Calculated properties

tetragonal W₂Co intermetallic (space group I4/mcm, tetragonal) by SevenNet-l3i5 (machine-learned potential) → formation energy -0.1 eV/atom
1T-silicon ditelluride, Se substitutional on Si, Se doping level: 11.1% by DFT (LDA) → density of states within about 0.4 eV of the Fermi level 0.463 states/eV per atom
rhombohedral gold aluminum phosphide (Au₄AlP₁₀) (space group R3m, rhombohedral) by DFT (r2SCAN) → lattice constant a 7.293 Å, lattice constant c 18.28 Å
rhombohedral Ir₄Ni intermetallic (space group R3̄m, rhombohedral), (0001) surface, 10.7 Å thick film by r2SCAN+rVV10 → surface energy 3.1 J/m2
monoclinic InGa₃Te₂S₂ (space group Pm, monoclinic) by HSE06+D3(BJ) → computed band gap 0.9 eV
orthorhombic TiWRu₆Al₄ intermetallic (space group Pmmm, orthorhombic) by DFT-PBEsol → formation energy -0.6 eV/atom
hexagonal LaPdGa intermetallic (space group P6̄2m, hexagonal), (101̄0) surface, 18.6 Å thick film by PET-OMat-S (machine-learned potential) → surface energy 0.9 J/m2
tetragonal strontium cobalt carbide (SrCo₂C₂) (space group I4/mmm, tetragonal) by mBEEF → density of states within about 0.4 eV of the Fermi level 0.275 states/eV per atom
SrPdAgSi2 (space group I-4m2), (100) surface, 4.3 Å film by DFT (r2SCAN) → density of states within about 0.2 eV of the Fermi level 0.418 states/eV per atom
monoclinic Pb₃CdSeTe₃ (010) (space group Cm, monoclinic), 4.4 Å thick film by hybrid DFT (HSE06) → computed band gap 2.3 eV
trigonal barium iridium aluminum oxide (BaIrAlO₆) (space group P312, trigonal), neutral Ba self-interstitial, 54 atoms per supercell, pure elements as reference by DFT (r2SCAN) (remark: doubtful) → formation energy -5.3 eV
ZrPo (space group P63/mmc), (10-10) surface, 16.3 Å film by BEEF-vdW (remark: doubtful: it includes the strain energy of another functional's geometry) → surface energy 0.6 J/m2
monoclinic ZrSnS₂Se₂ (space group C2/m, monoclinic), two-dimensional structure, 3L by HSE06+D3 → cleavage energy 0.2 J/m2
Sc2HfIn3 (space group P4/mmm), neutral In vacancy (next to 4 In and 8 Sc), 24-atom cell, from the pure elements by r2SCAN+SOC (remark: doubtful: it includes the strain energy of another functional's geometry) → formation energy 2.3 eV
orthorhombic ZrPd₂Cu intermetallic (space group Pmmn, orthorhombic), (001) surface, 9.7 Å thick film by DFT (LDA) → computed band gap 0.0 eV
WMoSi4C6 (space group P3m1), Al substituting for Si (site 1 of 4), 1 in 16 by r2SCAN+SOC → density of states within about 0.4 eV of the Fermi level 0.272 states/eV per atom
hexagonal Ti₂PtPdGa₂ intermetallic (space group P6̄m2, hexagonal) by DFT (r2SCAN) → density of states within about 0.4 eV of the Fermi level 0.636 states/eV per atom
Hf2CrN3 (space group Immm), (001) surface, 9.2 Å film by DFT (r2SCAN) → magnetic moment 0.6 μB/atom
Rh4NiIn5 (space group P4/mmm), (101) surface, 9.2 Å film by DFT-PBEsol → computed band gap 0.0 eV
Cs2CaCdI6 (space group P-3m1), (10-10) surface, 14.3 Å film by r2SCAN+D4 → surface energy 0.1 J/m2
LaNiRuGe2 (space group I-4m2), (100) surface, 8.1 Å film by r2SCAN+rVV10 (remark: doubtful: the cells may differ in a second way, such as a distortion that only some of them made, so their differences needn't come from the stated change) → work function 4.1 eV
trigonal hafnium titanium phosphide (Hf₃TiP₄) (space group P3m1, trigonal) by DFT-PBEsol → density of states within about 0.2 eV of the Fermi level 0.275 states/eV per atom, shear modulus (Hill average) 92.58 GPa, Young's modulus (Hill average) 231.0 GPa, elastic constant C11 232.5 GPa, elastic constant C12 100.9 GPa, elastic constant C13 110.3 GPa
monoclinic rubidium aluminum selenide (RbAlSe₂) (space group C2/c, monoclinic) by TPSS → electron effective mass 0.29 m_e
Cu2InBi2Se2O4 (space group I4/mmm), W substituting for Bi, 1 in 8 by r2SCAN+rVV10 → lattice constant a 3.825 Å, lattice constant c 24.09 Å, mean distance from the doped site to its 4 nearest neighbours 1.880 Å, change in volume per atom -1.016 %